Calculated properties

* amorphous SiO2 with 4.1 OH per nm², O atom (in C8H20HfO4; bonded to C and Hf; one of 3 alike) of reacted Hf(OEt)4 (split into C6H15HfO3 (on O) and C2H5O (on Si)), coverage 0.34 per nm²: HSE06 ΔSCF on r2SCAN+rVV10 geometries (remark: its lab check passed, but had no case like this; one small patch, and a learned potential made the glass; the surface is metastable, as it has a lower form; other products may be lower) O 1s core-level binding energy (CLBE, from the surface's pre-adsorption vacuum level, aligned to one measured peak) 536.25 eV, oxygen 1s core-electron binding energy shift (ΔCEBE) from the same level in the substrate -1.92 eV